DFT-LDA run on θ-Al2O3 in C2/m, +4.5% shear strain between [010] and [100] (remark: doubtful) finished: hole effective mass (harmonic mean over directions) = 4.036 m₀
LDA+U run on tetragonal titanium(IV) oxide in P4₂/nmc, No. 137, in the unit cell of HfO₂ finished: hole effective mass (harmonic mean over directions) = 1.215 m₀ [observed: unstrained TiO2 (anatase, I41/amd): hole mass = 0.8 m_e]
GGA-PBE run on monoclinic ordered Sc₀.₅In₀.₅N in C2/m, No. 12, +0.8% [001] uniaxial strain (remark: doubtful: the differences between the cells may be largely numerical noise or rounding) finished: hole effective mass (harmonic mean over directions) = 0.537 m₀
r²SCAN run on rhombohedral Li1 O1 Sb1 Te1 in R3m, No. 160 finished: hole effective mass (harmonic mean over directions) = 0.266 m₀
GGA-PBEsol run on trigonal ordered Cd₀.₂₅Mg₀.₇₅S₀.₇₅Te₀.₂₅ in P3m1, No. 156 finished: hole effective mass (harmonic mean over directions) = 0.450 m₀
GGA-PBEsol run on 15R-ZnS in R3m, +3.38% shear strain between [1-100] and [0001] finished: hole effective mass (harmonic mean over directions) = 0.419 m₀, E_strained − E_unstrained = 2.035 meV atom⁻¹, shearing stress = 0.999 GPa [observed: unstrained ZnS (wurtzite, P63mc): hole mass = 0.6 m_e]
LAK run on rhombohedral ordered LiTa₀.₅Nb₀.₅O₃ in R3̄, No. 148, +2% biaxial strain parallel to (0001) (remark: doubtful) finished: hole effective mass (harmonic mean over directions) = 1.814 m₀
GGA-PBEsol run on trigonal Al3 As2 B1 P2 in P3m1, No. 156 finished: hole effective mass (harmonic mean over directions) = 0.293 m₀, G_VRH = 47.44 GPa, aggregate Young's modulus Y (VRH) = 120.5 GPa, C11 = 150.9 GPa, C12 = 52.56 GPa
DFT-LDA run on 3C-carborundum in F4̄3m, No. 216, -1.5% [001] uniaxial strain finished: hole effective mass (harmonic mean over directions) = 0.498 m₀ [observed: unstrained SiC (3C, F-43m): hole mass = 0.45 m_e]
GGA-PBE run on Sn3SiC4 in P-43m finished: hole effective mass (harmonic mean over directions) = 0.505 m₀
r²SCAN run on monoclinic ordered Mg₀.₅Zn₀.₅SiO₃ in C2/c, No. 15, +0.75% [100]/[010] shear strain (remark: doubtful) finished: hole effective mass (harmonic mean over directions) = 4.763 m₀
GGA-PBE run on rhombohedral ordered AlP₀.₆Sb₀.₄ in R3m, No. 160 (remark: doubtful: the gap is so narrow that the bands may be inverted) finished: hole effective mass (harmonic mean over directions) = 0.278 m₀
SCAN run on ordered W₀.₅Mo₀.₅Se₂, free-standing 2D crystal, under an in-plane biaxial strain of +2% finished: hole effective mass (harmonic mean over directions) = 0.471 m₀
GGA-PBE run on monoclinic ordered ScMg₀.₅Cd₀.₅GaO₄ in Pm, No. 6 (remark: doubtful) finished: hole effective mass (harmonic mean over directions) = 1.813 m₀
GGA-PBEsol run on tetragonal ordered Ba₀.₅Ca₀.₅ZrO₃ in P4/mmm, No. 123, in the unit cell of BaSrZr₂O₆ (remark: doubtful) finished: hole effective mass (harmonic mean over directions) = 1.267 m₀
PW91 run on orthorhombic Ge3 Hf1 O8 in Pmmm, No. 47 finished: hole effective mass (harmonic mean over directions) = 1.719 m₀
GGA-PBEsol run on LiNbO3-type magnesium metasilicate finished: hole effective mass (harmonic mean over directions) = 1.807 m₀
r²SCAN run on tetragonal Ge1 O8 Si2 Zr1 in I4̄m2, No. 119 finished: hole effective mass (harmonic mean over directions) = 2.019 m₀
revTPSS run on SrPbZr2O6 in I-42m (remark: doubtful) finished: hole effective mass (harmonic mean over directions) = 1.710 m₀
PBE+D3 run on monoclinic ordered In₀.₅Ga₀.₅P in Cm, No. 8 finished: hole effective mass (harmonic mean over directions) = 0.165 m₀
rSCAN run on rhombohedral ordered In₀.₂Ga₀.₄Al₀.₄N in R3m, No. 160 finished: hole effective mass (harmonic mean over directions) = 0.677 m₀
SCAN run on monoclinic Al1 Ga3 In2 N6 in Cm, No. 8 finished: hole effective mass (harmonic mean over directions) = 0.468 m₀
GGA-PBEsol run on tetragonal Ag2 Ba1 O2 in I4₁/amd, No. 141, +1% biaxial strain parallel to (110) (remark: doubtful: the differences between the cells may be largely numerical noise or rounding) finished: hole effective mass (harmonic mean over directions) = 0.569 m₀
r²SCAN run on GaAlN2 in P3m1, +1.5% biaxial strain in the (11-20) plane finished: hole effective mass (harmonic mean over directions) = 0.619 m₀, E_strained − E_unstrained = 6.391 meV atom⁻¹, average of the two in-plane principal stresses (tension taken as positive) = 6.243 GPa